formula  case  functional  remark  Bader effective charge of molybdenum in the ground state [e]  Bader charge on core-ionised Mo, counting the hole's positive charge [e]
Mo(110), with half a layer of O in threefold hollows (2×1)  surface Mo atom (bonded to 10 Mo, and to Cl and Hf of the adsorbate; 1.1 Å below the adsorbate-free surface's top heavy atom) beside the adsorbed product of the step HfCl4 → HfCl3* + Cl*, coverage 0.89 per nm²  r2SCAN on r2SCAN+rVV10 geometries  the product may have lower forms  0.16  -0.27